Calculated properties

## Mg(BH4)2 (P-3m1)
vdW-DF-cx results
energy of formation: -0.09 eV per atom